Simulation summary

With LAK on r2SCAN geometries, we obtain for an In atom (neighbours O at 2.10, 2.23, 2.24, 2.30 and 2.35 Å; H at 1.85 Å; nearest metal In at 3.12 Å; 1.85 Å from the defect) at an O vacancy holding one H (charge +1; as H on metal; the missing O was bonded to 3 In and 1 Zn; nearest metals In at 2.0 Å, In at 2.4 Å, In at 2.5 Å, Zn at 2.9 Å and In at 3.4 Å) in In-Ga-Zn oxide (amorphous, 5:1:3 metal atomic ratio) (remark: such values missed their lab check, which had only other elements; a learned potential made the glass; the structure isn't a minimum in HSE06) a ¹¹⁵In NQCC (C_Q) of -269 MHz and an electric-field-gradient (EFG) asymmetry η of 0.32.
Calculations on dissociative ionization of gaseous NiCl(OH) into Ni(OH) + Cl⁺ + 2 e⁻ by electron impact with CCSD(T)//ωB97X-D3(BJ) (remark: not checked against measurements; spin-contaminated) yield a 0 K thermochemical threshold energy of 17.18 eV.